With GGA-PBE, we obtain for the (111) K2PdCl6 surface (Fm-3m) (17.2 Å slab) a surface energy per unit area of 0.06 J/m². Calculations on the (010) surface of Na2S (Pnma) (8.6 Å film) with LDA (remark: doubtful: it includes the strain energy of another functional's geometry) yield a surface energy per unit area of 0.52 J/m². With LDA, we obtain for the (100) surface of MnP-type NiSi (Pnma) (10.4 Å film) (remark: doubtful: it includes the strain energy of another functional's geometry) a surface energy per unit area of 2.55 J/m². With GGA-PBEsol, we obtain for the (11-20) surface of TlGaPAs (P3m1) (10.2 Å film) a surface energy per unit area of 0.33 J/m². With PET-OMAD-S (machine-learned potential), we obtain for the (010) surface of HfTa3 (Cmmm) (7.1 Å film) a surface energy per unit area of 2.13 J/m². With GGA-PBEsol, we obtain for the (11-20) CrZnTe2 surface (R-3m) (5.9 Å slab) (remark: not the ground state) a surface energy per unit area of 0.65 J/m². Calculations on the (010) orthorhombic InS surface (16.0 Å slab) with MACE-MPA-0+D3(BJ) (machine-learned potential) yield a surface energy per unit area of 0.84 J/m². With GGA-PBEsol, we obtain for the (100) W3Ge2Si4 surface (Fmm2) (4.6 Å slab) a surface energy per unit area of 2.19 J/m². With LDA, we obtain for the (11-20) surface of CoAuSi4 (R-3m) (5.9 Å film) (remark: doubtful: it includes the strain energy of another functional's geometry) a surface energy per unit area of 1.36 J/m². Calculations on the (110) BeFeNiSi surface (F-43m) (7.6 Å slab) with GGA-PBEsol (remark: doubtful) yield a surface energy per unit area of 2.44 J/m². Calculations on the (100) Hf4TiC5 surface (C2/m) (4.6 Å slab) with GGA-PBEsol yield a surface energy per unit area of 4.45 J/m². Calculations on the (010) Ni2GeSi surface (Pmc2_1) (17.2 Å slab) with r²SCAN (remark: doubtful: it includes the strain energy of another functional's geometry) yield a surface energy per unit area of 2.12 J/m². Calculations on the (001) Sc2InN3 surface (Immm) (4.8 Å slab) with LDA (remark: doubtful: it includes the strain energy of another functional's geometry) yield a surface energy per unit area of 3.34 J/m². Calculations on the (101) Bi2O2Se surface (I4/mmm) (11.2 Å slab) with GGA-PBEsol (remark: doubtful: it includes the strain energy of another functional's geometry) yield a surface energy per unit area of 0.50 J/m². With r2SCAN+rVV10, we obtain for the (001) surface of RuRhO4 (P21/c) (5.1 Å film) (remark: doubtful: it includes the strain energy of another functional's geometry) a surface energy per unit area of 1.76 J/m². Calculations on the (110) Fe4Ni surface (I4/m) (8.9 Å slab) with r²SCAN (remark: doubtful: it includes the strain energy of another functional's geometry) yield a surface energy per unit area of 2.69 J/m². With revTPSS, we obtain for the (11-20) SrGe2 surface (P-3m1) (10.3 Å slab) (remark: doubtful: it includes the strain energy of another functional's geometry) a surface energy per unit area of 0.64 J/m². Calculations on the (001) rock-salt HfN surface (13.5 Å slab) with LDA (remark: doubtful: it includes the strain energy of another functional's geometry) yield a surface energy per unit area of 1.85 J/m². With r²SCAN, we obtain for the (100) HfSnO4 surface (C2/m) (10.5 Å slab) a surface energy per unit area of 1.37 J/m². Calculations on the (100) β-Sn surface (I4_1/amd) (14.5 Å slab) with PBE+SOC (remark: doubtful: it includes the strain energy of another functional's geometry) yield a surface energy per unit area of 0.40 J/m². Measurements on Sn (I41/amd) find a mean surface energy of 0.68 J/m² (polycrystal). With GGA-PBE, we obtain for the (11-20) surface of CoCu (P-6m2) (5.0 Å film) a surface energy per unit area of 1.93 J/m². Calculations on the (10-10) surface of 1T-RhTe2 (P-3m1) (13.5 Å film) with GGA-PBEsol yield a surface energy per unit area of 0.83 J/m². With GGA-PBEsol, we obtain for the (11-20) surface of CoNiSi4 (R-3m) (5.7 Å film) a surface energy per unit area of 1.84 J/m². Calculations on the (001) FeB-type TiSi surface (Pnma) (9.9 Å slab) with GGA-PBEsol yield a surface energy per unit area of 2.70 J/m².